First-principles data

1. wurtzite BeO (space group P63mc, hexagonal): r2SCAN+rVV10 Debye mean of the sound speeds 8.18 km/s, highest sound speed in any direction 12.89 km/s, lowest sound speed in any direction 6.99 km/s, acoustic impedance of a polycrystal 37.1 MRayl, least lattice thermal conductivity at 300 K by Cahill's model 1.95 W/(m K)
2. LaRhAs (space group I41md, tetragonal): r2SCAN net moment 0.00 μB per atom